Simulation summary

With DFT-r2SCAN, we obtain for Hf3Zn3C [Fd-3m] a bulk modulus of 145 GPa.
With DFT-r2SCAN, we obtain for CsSrH3 [Pm-3m] a bulk modulus of 21 GPa.
With r²SCAN+rVV10, we obtain for cubic Na3SbSe4 [I-43m] a bulk modulus of 24 GPa.
With DFT-r2SCAN, we obtain for Ta6Mo5Pt [Immm] a bulk modulus of 245 GPa.